interstitial O in amorphous In-Zn oxide (In:Zn = 2:1) by HSE06 (relaxed in HSE06) (remark: a learned potential made the glass; not checked against measurements, and a related check on crystals missed) -> standard deviation over sites of the transition level (0/-2) 0.18 eV, standard deviation over sites of the transition level (-1/-2) 0.22 eV